Simulation summary

Task: estimate the r²SCAN+rVV10 result for the reaction O-Zr(NEtMe)3* + H → O-Zr(NEtMe)2(NMeCHMe)* + H2 (hydrogen abstraction by a radical; following O-H* + Zr(NEtMe)4 → O-Zr(NEtMe)3* + HNEtMe; the grafted Zr is bonded to one O and one OH of the surface) on α-cristobalite SiO2(101) with 4.9 single silanols per nm² (1.63 nm² cell) (remark: the saddle may be that of another motion).
Answer: ZPE(TS) − ZPE(adsorbed reactants) -0.05 eV and ZPE contribution to the barrier height measured from the separated reactants 0.03 eV

Task: estimate the r²SCAN+rVV10 result for the etch step (*Ge)3GeH + N2O(g) → (*Ge)2GeH-O-*Ge + N2(g) (N2O inserting O into the Ge-Ge back bond) on (111)-oriented germanium in which every top surface atom carries one H atom (1.25 nm² surface cell).
Answer: change in zero-point energy from the adsorbed reactant to the transition state -0.09 eV, zero-point vibrational energy (ZPVE) contribution to the transition state energy relative to isolated reactants -0.07 eV, ZPE correction to the reactant adsorption energy 0.02 eV and zero-point energy correction to the reaction energy from separated reactants to separated products -0.06 eV

Q: What does r²SCAN+rVV10 give for the etch step CH2F2(g) → CH2F (on 1 O and 1 Zr) + F (on 2 Zr), with the surface's Zr-O parted (CH2F2 breaking its C-F bond) on bare monoclinic ZrO2(001) (1.07 nm² cell) (remark: the surface is metastable, as it has a lower form)?
A: The ZPVE correction to the activation barrier from the adsorbed state is -0.08 eV, the ZPE correction to ETS (referenced to separated reactants) is -0.04 eV, the zero-point correction to the adsorption energy before reaction is 0.04 eV and the zero-point contribution to the reaction energy, referenced to the separated reactants and taken to the product is 0.05 eV.

Task: estimate the r²SCAN+rVV10 result for the etch step NF3(g) → F (on 1 W) + NF2 (on 1 O) (NF3 breaking its N-F bond) on clean m-WO3(001) (1.08 nm² surface cell).
Answer: ZPVE correction to the activation barrier from the adsorbed state -0.04 eV, ZPE correction to ETS (referenced to separated reactants) 0.01 eV, zero-point correction to the adsorption energy before reaction 0.05 eV and zero-point contribution to the reaction energy, referenced to the separated reactants and taken to the product 0.04 eV

Task: estimate the r²SCAN+rVV10 result for the reaction O-H* + In(NMe2)3 → O-In(NMe2)2* + HNMe2 (first ligand exchange) on hydroxylated α-Al2O3(0001), with 15.3 bridging OH per nm² (1.37 nm² supercell).
Answer: ZPE(TS) − ZPE(adsorbed reactants) -0.11 eV, ZPE contribution to the barrier height measured from the separated reactants -0.07 eV, zero-point energy correction to the adsorption energy before reaction 0.04 eV and zero-point energy correction to the reaction energy (separated reactants to separated products) 0.01 eV